DFT results

## V3W15P2 (I-4m2), no spin
DFT (r2SCAN) results
density: 16.12 g/cm³
cohesive energy: 7.19 eV/atom
states at Fermi level: 0.45 per eV per atom

## ordered W0.5Mo0.5 (Fd-3m, #227)
DFT (r2SCAN) results
density: 14.72 g/cm³
cohesive energy: 6.80 eV/atom
states at Fermi level: 0.51 per eV per atom

## Tl8Co3Cl14 (C2, #5)
r2SCAN+U+rVV10 results
density: 5.79 g/cm³
energy above competing phases: 38 meV/atom

## Tl2CrNbCl6 (C2/m, #12)
DFT (r2SCAN) results
density: 4.85 g/cm³
energy above competing phases: 92 meV/atom
cohesive energy: 3.46 eV/atom